PBEsol on r2SCAN+rVV10 geometries predicts that perovskite CaTiO3 with 1 Al and 1 Nb both substituting for Ti per 8 formula units (minimum-energy configuration among those sampled, fully optimized, P-1 symmetry, a ≤ b ≤ c in pseudocubic notation) (remark: this method missed its lab check) has an a-axis high-frequency permittivity ε_∞ of 5.88, a clamped-ion permittivity along the b axis of 5.88 and an ε^∞_cc of 5.88. CCSD(T)//ωB97X-D3(BJ) gives gaseous AlH(SiMe3) (name: hydrido(trimethylsilyl)aluminium) (remark: not checked against measurements) a vertical ionization energy of 6.80 eV, an adiabatic IE of 6.06 eV, an adiabatic electron affinity (AEA) of 1.31 eV and a first VDE of the corresponding monoanion of 1.68 eV. ωB97M-V//ωB97X-D3(BJ) gives the gas-phase dissociative ionization e⁻ + GeCl(OH) → Ge(OH)⁺ + Cl + 2 e⁻ (remark: not checked against measurements) a minimum energy thermochemically required for the reaction at 0 K of 11.07 eV. r2SCAN+rVV10 gives ZrO2 in the tetragonal P42/nmc phase with 6.25% germanium substitution on the cation sublattice (film constrained in plane to the (111) net of the polar phase, biaxially strained by 0%, own lowest-energy orientation, alloy modeled by one Zr30Ge2O64 SQS) (remark: this method missed its lab check) an average clamped static dielectric constant of 39.5, a static ε^S_33 in the film frame, fourfold axis at ~55° to the film normal of 40.3, a smallest principal component of the clamped static dielectric tensor of 19.1, an intermediate principal static κ at fixed strain of 47.8 and a largest principal static dielectric constant at fixed strain of 51.5.